Computed values

r2SCAN on HSE06 geometries predicts that palladium at the hafnium position (Pd_Hf) in monoclinic hafnium(IV) oxide (P21/c, no. 14) (charge -3, spin 1/2, about C1 symmetry, nucleus: O with 2 Hf at 1.94 to 2.05 Å and 1 Pd at 2.09 Å, 2.09 Å from the atom with the most spin) has a ¹⁷O quadrupole coupling constant of -1.56 MHz and a net spin within the atom's Voronoi cell of 0.047 electrons.
HSE gives the vacancy–fluorine complex (V_O–F_O) in hexagonal lanthanum sesquioxide (P-3m1, no. 164) (charge -3, spin 1, on the O site with 6 La at a mean 2.73 Å and the O site with 4 La at a mean 2.39 Å, about C1 symmetry, nucleus: O with 4 La at 2.36 to 2.45 Å, 5.97 Å from the atom with the most spin) (remark: the ground state is unsure; the sign means little, as η is near 1) a ¹⁷O quadrupole coupling constant of 0.38 MHz and an asymmetry parameter of the electric-field-gradient (EFG) tensor of 0.99.
r2SCAN on HSE06 geometries predicts that tantalum at the hafnium position (Ta_Hf) in HfZrO4 (hafnium zirconate) (Pc, no. 7) (polar orthorhombic phase, Hf and Zr in alternate (001) planes, charge 0, spin 1/2, about C1 symmetry, nucleus: O with 1 Ta at 2.04 Å, 1 Zr at 2.14 Å and 1 Hf at 2.15 Å, 2.04 Å from the atom with the most spin) has a ¹⁷O quadrupole coupling constant of 2.46 MHz and a net spin within the atom's Voronoi cell of 0.039 electrons.
PBEsol on HSE06 geometries gives the titanium–magnesium complex (Ti_Zr–Mg_Zr) in baddeleyite (zirconium(IV) oxide) (charge -1, spin 1/2, about C1 symmetry, nucleus: O with 3 Zr at 2.06 to 2.22 Å, 2.62 Å from the atom with the most spin) (remark: this charge is never the stable one; the sign means little, as η is near 1) a ¹⁷O quadrupole coupling constant of -1.84 MHz.
r2SCAN on HSE06 geometries gives Ru on Ti's site in tetragonal SrTiO3 (I4/mcm) (charge 0, spin 1, about C1 symmetry, nucleus: O with 1 Ti at 1.94 Å, 1 Ru at 1.99 Å and 4 Sr at 2.72 to 2.78 Å, 1.99 Å from the atom with the most spin) (remark: some of the distortion may be the host's own) a ¹⁷O quadrupole coupling constant of -4.05 MHz and a net spin within the atom's Voronoi cell of 0.051 electrons.
r2SCAN on HSE06 geometries predicts that S on O's site in MgO (Fm-3m) (charge +3, spin 1/2, about C1 symmetry, nucleus: O with 6 Mg at 2.08 to 2.17 Å, 3.35 Å from the atom with the most spin) (remark: this charge is never the stable one; the sign means little, as η is near 1) has a ¹⁷O quadrupole coupling constant of 0.87 MHz.
DD-PBE0 on HSE06 geometries predicts that Al on Y's site next to N on O's site in cubic Y2O3 (Ia-3) (charge 0, spin 1/2, on the Y site with 6 O at a mean 2.28 Å, about C1 symmetry, nucleus: O with 4 Y at 2.22 to 2.31 Å, 4.69 Å from the atom with the most spin) (remark: the sign means little, as η is near 1) has a ¹⁷O quadrupole coupling constant of 0.86 MHz.
r2SCAN on HSE06 geometries predicts that the magnesium–hafnium complex (Mg_Al–Hf_Al) in α-aluminum(III) oxide (R-3c, no. 167) (charge -1, spin 1/2, about C3 symmetry, nucleus: O with 4 Al at 1.86 to 1.98 Å, 3.37 Å from the atom with the most spin, mean of 3 alike) has a ¹⁷O quadrupole coupling constant of 2.21 MHz and a net spin within the atom's Voronoi cell of 0.029 electrons.